Simulation summary

At the r²SCAN level, CaCo2P2 [I4/mmm, #139] shows a computed band gap of 0.00 eV. According to r2SCAN+U+rVV10, V2O3F [Cmcm] has an energy of formation of -2.67 eV per atom. According to r2SCAN linear response, Monte Carlo, Li2ReO3 [C2/m, #12] has a Néel temperature by linear response of 488 K. According to r²SCAN, Gd3SnB [Pm-3m, #221] has a bulk modulus of 63 GPa. According to r2SCAN+rVV10, Na2S [Pnma] has a computed band gap of 2.89 eV. At the r²SCAN level, U3ZrN4Se2 [P-3m1] shows an energy of formation of -1.81 eV per atom. At the r2SCAN+rVV10 level, Mg3Br4Cl2 [C2/m, #12] shows a computed band gap of 5.41 eV. At the optB86b-vdW level, IrSeI [P3m1, #156] shows a volume of 24.1 Å³ per atom. According to LDA, Cu3ScAl4O12 [Im-3, #204] (compare: mixture) has a computed band gap in LDA of 1.29 eV. According to r2SCAN+U, Li4Ni3Fe4O11 [I4mm, #107] has a largest atomic moment of 3.78 μB, a magnetisation of 0.00 T, a size of the spin polarisation at Fermi level of 0.0 % and a lead of parallel spins over the best other order of -135 meV per magnetic atom. At the r²SCAN level, Y2Os3Al [P63/mmc] shows a largest atomic moment of 0.46 μB, a magnetisation of 0.13 T, a size of the spin polarisation at Fermi level of 36 % and a lead of parallel spins over the best other order of 4 meV per magnetic atom. According to r²SCAN, KCd4P3 [R-3m, #166] has a density of 4.92 g/cm³, an energy above competing phases of -32 meV/atom and a cohesive energy of 2.22 eV/atom. According to r²SCAN, LuMn2 [Cmcm, #63] has an energy of formation of 0.07 eV per atom. According to r2SCAN+rVV10, DyAl(BO3)2 [C2, #5] has a bulk modulus of 103 GPa. According to PBE, Cu3VSe4 [I-42m] has a net moment of 0.00 μB per atom. At the r²SCAN level, spinel Cu2GeO4 shows a computed band gap of 1.39 eV. At the PBE level, Sc3Pt5 [P4/mmm] shows a density of 13.62 g/cm³, a cohesive energy of 6.06 eV/atom and a states at Fermi level of 0.51 per eV per atom. At the r2SCANh level, CsSbF6 [R-3, #148] shows a computed band gap of 7.65 eV. According to r²SCAN, Sc2S3 [Pnma, #62] has a density of 3.36 g/cm³, an energy above competing phases of 114 meV/atom and a cohesive energy of 5.47 eV/atom. In the lab, Sc2S3 (Fddd) shows a cohesive energy of 5.71 eV per atom (heats of formation). In the lab, Sc2S3 (orthorhombic, Fddd) shows a density of 2.91 g/cm³ (298 K). According to PBE0, calcite-type AlBO3 [R-3c] has an energy of formation of -2.84 eV per atom. According to r²SCAN, MnMoN [I41md, #109] has a density of 7.86 g/cm³, an energy above competing phases of 90 meV/atom, a cohesive energy of 4.91 eV/atom and a states at Fermi level of 0.37 per eV per atom. At the r²SCAN level, Tl4MoO5 [P21, #4] (species: CO2 O2) shows an energy given off on taking up CO2 of 1.48 eV per molecule, a mass that the first step takes up as CO2 of 4.4 %, an energy given off on taking up O2 of 2.22 eV per molecule and a mass that the first step takes up as O2 of 0.8 %. According to PBE, LuRh2B2 [Fddd, #70] has a density of 9.45 g/cm³, an energy above competing phases of 104 meV/atom, a cohesive energy of 6.25 eV/atom and a states at Fermi level of 0.39 per eV per atom. At the r²SCAN level, Li2MgGe [Fm-3m] shows a density of 2.94 g/cm³, a cohesive energy of 2.48 eV/atom and a states at Fermi level of 0.17 per eV per atom.